First-principles data

| formula | system | theory | remark | result |
|---|---|---|---|---|
| clean Ru(0001) surface | reaction [C4H7O]* + HfCp(NMe2)3 → NMe2* + [C4H7O]Hf(C5H5)(NMe2)2* (HfCp(NMe2)3 = (cyclopentadienyl)tris(dimethylamido)hafnium) at a full inhibitor layer of butanal (bound by butanal → C4H7O* + ½ H2; 3.8 per nm²), 1.57 nm² supercell | optB88-vdW//r2SCAN+rVV10 | not checked against measurements; a product has no bond to the surface, and might desorb | energy change of reaction from isolated reactants to adsorbed products -0.82 eV |
| SiO* → O* + Si* on Mo(321) | - | r2SCAN+rVV10//rev-vdW-DF2 | not checked against measurements | ΔEr (each adsorbed species calculated separately) -0.49 eV |